Calculated properties

| Formula | Symmetry | Functional | Result |
|---|---|---|---|
| tetragonal Rh2HfGa | No. 123 | r²SCAN | mean Rh Bader volume 18.1 Å^3; mean Hf Bader volume 12.0 Å^3; mean Ga Bader volume 13.1 Å^3 |
| MgAg6Al | P-6m2 | r²SCAN | mean Mg Bader volume 6.1 Å^3; mean Ag Bader volume 19.6 Å^3; mean Al Bader volume 12.1 Å^3 |
| ZrNi15Ge4 | P4/mmm | r²SCAN | mean Zr Bader volume 11.7 Å^3; mean Ni Bader volume 11.1 Å^3; mean Ge Bader volume 12.5 Å^3 |
| orthorhombic PTeCl9 | No. 46 | r²SCAN+rVV10 | mean P Bader volume 5.9 Å^3; mean Te Bader volume 17.5 Å^3; mean Cl Bader volume 30.9 Å^3 |
| Y2ZnTe | R-3m | r²SCAN+rVV10 | mean Y Bader volume 17.7 Å^3; mean Zn Bader volume 34.3 Å^3; mean Te Bader volume 38.4 Å^3 |
| MgScInS4 | Imma | r²SCAN | mean Mg Bader volume 5.6 Å^3; mean Sc Bader volume 10.1 Å^3; mean In Bader volume 19.0 Å^3; mean S Bader volume 29.6 Å^3 |
| tetragonal Ta2IrPd | No. 123 | r²SCAN | mean Ta Bader volume 13.8 Å^3; mean Ir Bader volume 18.4 Å^3; mean Pd Bader volume 17.9 Å^3 |
| orthorhombic LaCrS3 | No. 62 | r²SCAN | mean La Bader volume 19.7 Å^3; mean Cr Bader volume 9.9 Å^3; mean S Bader volume 23.2 Å^3 |
| tetragonal Zr2VRh | No. 123 | r²SCAN | mean Zr Bader volume 15.6 Å^3; mean V Bader volume 18.8 Å^3; mean Rh Bader volume 23.2 Å^3 |
| trigonal Rb3HgMn2Cl9 | No. 164 | r²SCAN+U+rVV10 | mean Rb Bader volume 28.6 Å^3; mean Hg Bader volume 18.7 Å^3; mean Mn Bader volume 10.9 Å^3; mean Cl Bader volume 30.3 Å^3 |
| tetragonal Ca2IrAuN | No. 123 | r²SCAN | mean Ca Bader volume 13.0 Å^3; mean Ir Bader volume 25.1 Å^3; mean Au Bader volume 32.4 Å^3; mean N Bader volume 12.0 Å^3 |
| monoclinic Li3PuTi2Se6 | No. 12 | r²SCAN | mean Li Bader volume 3.9 Å^3; mean Pu Bader volume 20.5 Å^3; mean Ti Bader volume 10.9 Å^3; mean Se Bader volume 32.6 Å^3 |
| monoclinic AlTa6C3S6 | No. 12 | r²SCAN | mean Al Bader volume 4.6 Å^3; mean Ta Bader volume 11.7 Å^3; mean C Bader volume 11.7 Å^3; mean S Bader volume 22.3 Å^3 |
| La3RuIn | P21/m | r²SCAN | mean La Bader volume 27.9 Å^3; mean Ru Bader volume 27.3 Å^3; mean In Bader volume 40.5 Å^3 |
| G-phase Mg6Ni16Si7 | - | r²SCAN | mean Mg Bader volume 5.7 Å^3; mean Ni Bader volume 14.1 Å^3; mean Si Bader volume 13.1 Å^3 |
| rhombohedral La3Ni7Rh2 | No. 166 | r²SCAN | mean La Bader volume 19.4 Å^3; mean Ni Bader volume 13.9 Å^3; mean Rh Bader volume 16.7 Å^3 |
| hexagonal Bi(HSO4)3 | No. 173 | r²SCAN | mean Bi Bader volume 16.4 Å^3; mean H Bader volume 1.7 Å^3; mean S Bader volume 3.5 Å^3; mean O Bader volume 15.6 Å^3 |
| orthorhombic Pt3Cu2Au | No. 70 | r²SCAN | mean Pt Bader volume 16.4 Å^3; mean Cu Bader volume 10.6 Å^3; mean Au Bader volume 16.8 Å^3 |
| monoclinic Mg2Fe3O8 | No. 12 | r²SCAN+U | mean Mg Bader volume 5.1 Å^3; mean Fe Bader volume 6.8 Å^3; mean O Bader volume 13.2 Å^3 |
| monoclinic SrSbAs | No. 11 | r²SCAN+rVV10 | mean Sr Bader volume 20.2 Å^3; mean Sb Bader volume 32.5 Å^3; mean As Bader volume 38.7 Å^3 |
| tetragonal YPt7P2 | No. 139 | r²SCAN | mean Y Bader volume 12.1 Å^3; mean Pt Bader volume 18.1 Å^3; mean P Bader volume 11.2 Å^3 |
| orthorhombic Ti3Nb2Zn3 | No. 71 | r²SCAN | mean Ti Bader volume 12.3 Å^3; mean Nb Bader volume 18.5 Å^3; mean Zn Bader volume 18.5 Å^3 |
| orthorhombic LiNb2O4 | No. 58 | r²SCAN | mean Li Bader volume 3.1 Å^3; mean Nb Bader volume 10.9 Å^3; mean O Bader volume 13.3 Å^3 |
| tetragonal Pd2PtAgB | No. 123 | r²SCAN | mean Pd Bader volume 15.8 Å^3; mean Pt Bader volume 18.4 Å^3; mean Ag Bader volume 16.4 Å^3; mean B Bader volume 6.0 Å^3 |